Simulation summary

With r2SCAN, we obtain for an O atom (bonded to 3 In; 3.07 Å from the defect) at an O vacancy holding one H (charge -1; as H on metal; the missing O was bonded to 1 In and 2 Ga; nearest metals Ga at 1.6 Å, Ga at 2.2 Å, In at 2.5 Å, Ga at 2.7 Å and Ga at 3.5 Å) in amorphous In-Ga-Zn oxide (In:Ga:Zn = 2:3:1) (remark: not checked against measurements; a learned potential made the glass; it may ionize in a larger cell; metals trap two of the electrons, and in HSE06 such forms are almost never as stable as charge +1; without the cell's charged background, about 0.2 eV higher per unit of positive charge; with the core hole its sign may differ) an O 1s BE shift (initial state only) vs. mean O BE of the defect-free film of -0.53 eV and a ΔE_B(O 1s, initial state) with respect to the same site in the defect-free cell of -0.10 eV.
With r2SCAN+rVV10, we obtain for sphalerite-structure AlN:Yb (4.17 at.% of cations) (fully relaxed, single Al46Yb2N48 SQS) (remark: the same calculation in HSE06 missed its lab check; 4f levels left out) a calculated energy band gap (counting any defect levels) of 3.76 eV.